Computed values

MS2 predicts that Ti2CGa MAX phase (P63/mmc) has a DOS within ~0.4 eV of EF of 0.361 states/eV per atom. r2SCAN+SOC predicts that Si6C3SnGe2 (Cm) has a DOS within ~0.4 eV of EF of 0.059 states/eV per atom. PBE gives Zr substituting for Hf (site 1 of 2) in Hf2VN3 (P-3m1) (8.33% Zr) a DOS within ~0.4 eV of EF of 0.463 states/eV per atom. vdW-DF-cx predicts that RuO2 (P42/mnm) has a DOS within ~0.4 eV of EF of 0.680 states/eV per atom. PBEsol gives NbVN2 (P-6) a DOS within ~0.4 eV of EF of 0.176 states/eV per atom. PBEsol predicts that Mo substituting for Co in ZrCo2 (Fd-3m) (25% Mo) has a DOS within ~0.4 eV of EF of 1.085 states/eV per atom. r2SCAN predicts that a neutral C-on-Al antisite in Ta3AlC2 (P63/mmc) (48-atom cell) has a DOS within ~0.4 eV of EF of 0.227 states/eV per atom. r2SCAN gives the neutral Ti vacancy in MgTi2O4 (I41/amd) (28-atom simulation cell) a DOS within ~0.4 eV of EF of 0.469 states/eV per atom. PBE predicts that Ti4CN (Cmmm) has a DOS within ~0.4 eV of EF of 0.553 states/eV per atom. PBE gives a neutral Ge vacancy (site 3 of 4) in SnSi3Ge4 (R3m) (32-atom cell) a DOS within ~0.4 eV of EF of 0.218 states/eV per atom. PW91 predicts that the neutral Ti vacancy in L21-Ni2TiAl (32-atom simulation cell) has a DOS within ~0.4 eV of EF of 0.766 states/eV per atom. LDA predicts that ZrTi3Cr2N6 (P2/m) has a DOS within ~0.4 eV of EF of 0.458 states/eV per atom, a DOS spin polarization near EF of -8.18 % and a maximum spin magnetic moment on a single atom of 1.587 μB.